First-principles data

| Crystal | Space group | Case | Theory | Highest Γ-point phonon frequency of the simulation cell [cm-1] | ΔE vs. Imm2 order [meV per atom] |
|---|---|---|---|---|---|
| Al<sub>2</sub>LuLaO<sub>6</sub> | Pmma, orthorhombic | Pmma chemical order, 67% hetero-pairs | MACE-MPA-0 (machine-learned potential) | 733.0 | 16.02 |